formula & space group & system & method & remark & result \\
\hline
AuMgSb & - & (110)-oriented film, ~11 Å thick, indexed on the ordered crystal's axes, outermost Mg replaced by Sn & DFT-r2SCAN & doubtful & mean density of states in a window of roughly ±0.2 eV centred on E$_F$ 0.248 states/eV per atom \\
NbLaCa$_2$O$_6$ & R3 & Ta$_{\mathrm{Nb}}$ center, sublattice concentration 1/4 & DFT-HSE06 & - & computed largest E$_g$ near the Fermi energy 5.354 eV; computed gap between the highest occupied and lowest unoccupied levels 5.354 eV \\